Simulation summary

interface-adjacent H interstitial in the SiO₂/GaN(11̄00) heterostructure, 3.5 Å into the amorphous SiO2 from interface 2, bonded to 1 O at charge +1, bonded to 1 Si at charge -1
functional: TASK
remark: one site in one model; its depth differs with its charge; the same calculation in HSE06 missed its lab check
+1/-1 trap level above the GaN valence band edge: 2.26 eV

V_N–2H complex near the Al₂O₃/GaN(0001) interface, 6.2 Å into the GaN from interface 2, the N face, (000-1), of GaN against Al2O3
functional: TASK
remark: one site in one model; a metastable level in HSE06; the same calculation in HSE06 missed its lab check
+1/0 trap level above the GaN valence band edge: 3.09 eV
0/-1 trap level above the GaN valence band edge: 2.55 eV

nitrogen vacancy with an added fluorine atom near the interface of Al₂SiO₅ deposited on GaN(0001), 0.8 Å into the GaN from interface 2, the N face, (000-1), of GaN against Al2SiO5
functional: HSE06 hybrid DFT
remark: one site in one model; includes a wider rearrangement of the stack; its depth differs with its charge; this method missed its lab check
+2/0 trap level above the GaN valence band edge: 2.40 eV

near-interface N dangling bond back-bonded to two Si for Si₃N₄ on polar GaN faces, 4.6 Å into the amorphous Si3N4 from interface 2, the N face, (000-1), of GaN against Si3N4
functional: TASK
remark: one site in one model; the glass itself may hold the carrier; the same calculation in HSE06 missed its lab check
0/-1 trap level above the GaN valence band edge: 0.82 eV